DFT results

formula & symmetry & method & remark & ΔHf [eV/atom] \\
\hline
Ti-Nb-Zn compound Ti2NbZn3 & No. 123 & r2SCAN+D3(BJ) & - & -0.2 \\
Ba3SrCa2Tc2O12 & P-4 & MS1 & doubtful: it includes the strain energy of another functional's geometry & -2.5 \\